First-principles data

Compound, Symmetry, Case, Theory, Mean atomic volume [Å³ per atom]
HfZr2TaN4, "P3m1, No. 156", -, GGA-PBEsol, 11.3
ordered Al0.75In0.25Te, "I-42m, No. 121", -, r²SCAN, 29.8
SrCa2TeO6, "R-3, No. 148", -, GGA-PBEsol, 14.2
CsNaHgSe2, "I-4m2, No. 119", -, MS1, 31.5
Ta2MoWS8, P1, -, rVV10, 19.2
Rb2AuH5, "I4mm, No. 107", "biaxial ε∥ = +3.6%, (001) plane", HISS+SOC, 20.7
Al3P2As, "I-4m2, No. 119", "biaxial ε∥ = +0.5%, (001) plane", PET-OMat-S (machine-learned potential), 21.8
LiAg2Al3Te6, "P31m, No. 157", -, HSE06, 26.8